Sn4TeSe3 (Pm-3m) by mBEEF (remark: doubtful: the cell and its end members may not have kept one structure) -> mixing energy relative to SnTe and SnSe in the Fm-3m structure 23.03 meV per atom